Simulation summary

Calculations on 6H-SiC (0001) contacted by ScIr2 with r²SCAN yield an interface energy of 0.77 J/m².
With r²SCAN, we obtain for Nb3Te on AlGaN2(0001) an interface energy of 0.53 J/m².
Calculations on AlGaN2 (0001) contacted by AuSn with r²SCAN yield an interface energy of 1.17 J/m².
Calculations on Ti on O-terminated diamond(111) with r²SCAN yield an interface energy of -5.97 J/m².
Calculations on RhSn2 on AlN(0001) with r²SCAN yield an interface energy of 1.97 J/m².
With r²SCAN, we obtain for Si (111) contacted by Y5Si3, with segregated C an interface energy of 0.33 J/m².
Calculations on LaGa2 on InGaAs2(110) with r²SCAN yield an interface energy of 0.13 J/m².
Calculations on Hf3Si2 on InAlAs2(110) with r²SCAN yield an interface energy of 0.85 J/m².
With r²SCAN, we obtain for GaAs (001) contacted by TaPd3 an interface energy of 0.58 J/m².
With r²SCAN, we obtain for AlN (000-1) contacted by Hf2Ni an interface energy of 1.54 J/m².
With r²SCAN, we obtain for β-Ga2O3 (001) contacted by ScCu an interface energy of -3.78 J/m².
With r²SCAN, we obtain for In2AsP (110) contacted by Tm an interface energy of -3.45 J/m².